compound  symmetry  case  functional  remark  lowest optical phonon at the zone centre (negative if imaginary) [cm⁻¹]
Fe2NpSi2  I4/mmm  biaxial ε_∥ = +3%, (001) plane  PBEsol  -  97.71
Hg3Cd2S2Te3  Cm  -  Stillinger-Weber (force field)  -  39.41
PbNb2Ti  P42/mmc  -  PET-OMat-S (machine-learned potential)  -  62.55
AuBa2S2Br  R-3m  -  SevenNet-0 (machine-learned potential)  -  20.82
Al4Pd3AgCa2  P-4m2  -  PET-OMAD-S (machine-learned potential)  -  58.85
ZnAuNi2  P4/mmm  -  r2SCAN  -  116.8
ScCuSeTe  R3m  -  PET-OMat-S (machine-learned potential)  -  23.74
MoNbV2C3  R3m  -  MACE-MPA-0 (machine-learned potential)  -  89.60
Co2O3  Ia-3  on the lattice of Mn2O3  r2SCAN  -  -85.58
CdSiSbAs  I212121  -  MACE-MPA-0 (machine-learned potential)  -  33.16
hexagonal BiK3  P63/mmc  2 GPa  PET-OMAD-S+D3(BJ) (machine-learned potential)  -  30.52
Al3P2As  Immm  -  SevenNet-l3i5 (machine-learned potential)  -  58.30
RhCu7  P-6m2  -  GFN1-xTB (tight binding)  -  -43.04
Ga2CaPo4  I422  -  PET-MAD-S 1.6 (machine-learned potential)  -  41.99
Ag3Hg4  I4/mmm  -  PET-OMAD-S (machine-learned potential)  -  10.53
Pt4ScEu3  P4/mmm  -  r2SCAN  -  34.02
CaAg2Cl4  C2/m  -  PET-OMAD-S (machine-learned potential)  -  33.78
CdPb2Te3  I4/mmm  -  HSE06  -  -49.83
Cu6SnGe  P4/mmm  -  HISS  -  91.31
AuSeO3  P21/m  -  SevenNet-0 (machine-learned potential)  -  -112.2
Al8Ti  I4/mmm  -  EAM (force field)  -  128.5
Al2NiRuCo4  Cmmm  -  MACE-MPA-0 (machine-learned potential)  -  18.32
PtPd7Zr  Imm2  -  PET-OMat-S (machine-learned potential)  -  106.3
Ag5Pt3  R-3m  -  PBEsol  -  79.57
In8Rh4Ni2SrBa  P2/m  -  PBEsol  -  48.49
PbSrBa2S4  P2/m  -  PBEsol  -  39.89
Pt2TaMg  Fm-3m  -  r2SCAN  -  13.72
CoMn4Ta5  P4/mmm  -  PET-OMat-S (machine-learned potential)  -  49.77
AlGa2MgCa  I-4m2  -  PBEsol  -  107.5
V3WO8  Immm  -  PET-OMat-S (machine-learned potential)  -  125.6
HfZrSi2  P4/mmm  -  PBEsol  -  93.36
OsU2C2  I4/mmm  (001)-plane biaxial strain: +3.6%, cell clamped out of plane  r2SCAN  doubtful  79.51